We ran LDA on r2SCAN geometries on the (10-10) IDB* in BeO (No. 186) (under 2% tensile biaxial strain in the plane) (remark: not checked against measurements) and found that its fault energy per unit area is 173 mJ/m².
When an N atom (in C9H24HfN3; bonded to 2 C and Hf) of the adsorbed product of the step Hf(NEtMe)4 → Hf(NEtMe)3* + NEtMe* on clean monoclinic ZrO2(-111) slab (coverage 0.75 per nm²) is calculated with HSE06 ΔSCF on r2SCAN+rVV10 geometries (remark: its lab check passed, but had no case like this; the product may have lower forms), the nitrogen 1s ionisation energy referred to the adsorbate-free surface's vacuum level after calibration against a single measured line is 402.86 eV.
When one H2O molecule in amorphous HfAl2O5 is calculated with transition-state theory on r2SCAN+rVV10 (remark: not checked against measurements; a learned potential made the glass; may hold only below about 10^-1 Pa; for the intact gas, which may also react with the glass; may be too low, as a cell with no path isn't counted; uncertain by an order of magnitude or more; a real film may be far more permeable; in some cells the gas reacts beyond the saddle), the dilute-gas permeability at 25 °C (log10 of the value in mol/(m s Pa), median of 2 cells) is -45.1.
When oxygen vacancy in amorphous indium–gallium–zinc oxide (In:Ga:Zn atomic ratio 1:4:1) (174-atom sample no. 7) is calculated with HSE06 (relaxed in HSE06) + transition-state theory with r2SCAN prefactors (remark: a learned potential made the glass; not checked against measurements), the activation energy of diffusion for the defect in the +2 charge state, 100–400 °C is 1.59 eV and the log10 of the pre-exponential factor of the diffusion coefficient in cm²/s, q = +2, from 100 to 400 °C is -2.7.
When SiH3OCH(CH2N(CH3)2)(CH3) adsorbed on Ni/Si-terminated NiSi(010) (axes b < a < c) is calculated with r2SCAN+rVV10//rev-vdW-DF2 (remark: the same calculation in rev-vdW-DF2 missed its lab check on binding energies), the harmonic free energy of adsorption at 10 Pa and 200 °C is -0.51 eV, the harmonic free energy of adsorption at 10 Pa and 300 °C is -0.19 eV and the harmonic free energy of adsorption at 10 Pa and 400 °C is 0.12 eV.
We ran DFT-r2SCAN on an In atom (neighbours O at 2.06, 2.07, 2.10 and 2.12 Å; nearest metal Ga at 3.18 Å; 2.13 Å from the defect) at an O vacancy (charge +1; the missing O was bonded to 2 In and 1 Ga; nearest metals Ga at 2.0 Å, In at 2.1 Å, In at 2.2 Å, Ga at 3.7 Å and In at 3.7 Å) in indium gallium oxide (amorphous, 1 In per 1 Ga) (remark: a learned potential made the glass; this form is never the stable one in HSE06) and found that its atomic s spin population ρs in the PAW sphere is 0.031 electrons, its p-electron spin moment of the atom within its PAW sphere is 0.019 electrons and its on-site d spin population (PAW sphere) is 0.009 electrons.
When V_Se–C_Se vacancy–substitution complex, coplanar, in isolated monolayer 2H-WSe2 is calculated with rev-vdW-DF2, the stable charge state at midgap Fermi level is 0.00 e.
When the reaction CH2NH2* → CH2NH* + H* on Si-terminated C49-TiSi2(021) (axes a < c < b) is calculated with optB88-vdW//rev-vdW-DF2 (remark: not checked against measurements; the surface itself rearranges), the energy of reaction with all species adsorbed separately is 0.05 eV.
We ran rev-vdW-DF2//r2SCAN+rVV10 on the reaction H(g) + H* → H2(g) (abstraction by a radical) at a surface Si atom on H/Si(001)-(2×1) with ε∥ = +3.0% (2.51 nm² cell) (remark: not checked against measurements) and found that its reaction energy with both reactants and products at infinite separation is -1.30 eV, its energy of the adsorbed products relative to the separated reactants, before desorption is -1.34 eV and its desorption energy E_des (gaseous product) is 0.03 eV.
We ran HSE06 ΔSCF on r2SCAN geometries on the C_Si–S_O complex in low quartz (SiO2) (charge 0, atom: Si with 3 O at 1.61 to 1.62 Å and 1 S at 2.09 Å, 2.1 Å from the defect) (remark: such values missed their lab check; the frozen core may make Si's shifts 10 to 20% too large) and found that its EB(Si 2p) − EB(Si 2p, perfect crystal) is -0.35 eV.
We ran r2SCAN+rVV10//rev-vdW-DF2 on the formation of MoCl* and NH2* from Mo(NH2)Cl* on the Mo/N-terminated (001) facet of β-phase Mo2N (remark: this method puts whole depositions too far uphill; the program warned about an electronic state) and found that its energy of reaction with all species adsorbed separately is 0.74 eV.
We ran r2SCAN+rVV10 on polar orthorhombic (Pca21) HfO2 with Sc on 3.12% of the cation sites and Ta on 3.12% of the cation sites (stress-free, one quasi-random Hf30ScTaO64 cell, lowest unconstrained path found for polarization reversal in 32 formula units) and found that its VTS per cation is 32.76 Å³ and its calculated electronic band gap (at the transition state) is 4.31 eV.
We ran r2SCAN+rVV10 on a single-layer SnS sheet with the SnS-type lattice (at -1% biaxial strain, relaxed from a polar start) (remark: not checked against measurements) and found that its armchair-direction 2D stress (positive in tension) is -0.32 N/m and its 2D membrane stress in the zigzag (ZZ) direction (+ tensile, − compressive) is -0.58 N/m.
We ran DFT-r2SCAN on MoSi2 (No. 139) (C11b structure, in compression along [100], other stresses relaxed) (remark: past the first instability in r2SCAN) and found that its interatomic distance of the Si-Si neighbours stretched most by the load at 12% strain in compression is 2.655 angstrom, its interatomic distance of the Si-Si neighbours stretched most by the load at 14% strain in compression is 2.676 angstrom, its interatomic distance of the Si-Si neighbours stretched most by the load at 15.1% strain in compression is 2.690 angstrom, its interatomic distance of the Si-Si neighbours stretched most by the load at 16% strain in compression is 2.701 angstrom, its interatomic distance of the Si-Si neighbours stretched most by the load at 16.2% strain in compression is 2.574 angstrom and its interatomic distance of the Si-Si neighbours stretched most by the load at 16.5% strain in compression is 2.562 angstrom.
We ran transition-state theory on rev-vdW-DF2//r2SCAN+rVV10 on the reaction AlMe2(OiPr) → AlMe(OiPr)* + Me* (AlMe2(OiPr) = isopropoxodimethylaluminium) at a full inhibitor layer of acetic acid (bound by AcOH → C2H3O2* + ½ H2; 6.7 per nm²) on Cu(111) (clean surface) (1.48 nm² cell, gas at 10 Pa) (remark: not checked against measurements; a higher saddle may lie on the way; an unconfirmed saddle; the inhibitors move aside, over an unknown barrier; with estimated vibrations) and found that its log10 of the first-order rate constant for reaction of the adsorbed species, in s⁻¹, at 250 °C is 1.6.
We ran PBE0-D3(BJ)//ωB97X-D3(BJ) on gaseous InCl2(AsH3) (name: (arsine)dichloroindium) (remark: not checked against measurements) and found that its ionisation energy (vertical) is 8.10 eV, its first adiabatic ionization energy is 7.02 eV, its vertical first electron affinity is 2.13 eV, its adiabatic electron affinity Eea is 3.02 eV and its vertical detachment energy of the anion is 3.61 eV.